1. Ta2Pt3S2Se8 in P-1, Bi substituting for Ta, 1 in 4: SOGGA11 DOS within ~0.4 eV of E_F 0.215 states/eV per atom